Pt3Ga, film, in (101) orientation,, t ≈ 9 Å, outermost Pt atoms replaced with Co | EV93 | total magnetic moment per atom: 0.5 Bohr magnetons per atom
rhombohedral AgCuF6 (space group R-3, no. 148) | r²SCAN | total magnetic moment per atom: 0.0 Bohr magnetons per atom
pyroxene SrCoGe2O6 | r2SCAN+rVV10 | total magnetic moment per atom: 0.3 Bohr magnetons per atom
(010)-oriented monoclinic Cs2K2OsO4 surface (space group C2/m, no. 12), d_slab = 12.8 Å | PBEsol | total magnetic moment per atom: 0.2 Bohr magnetons per atom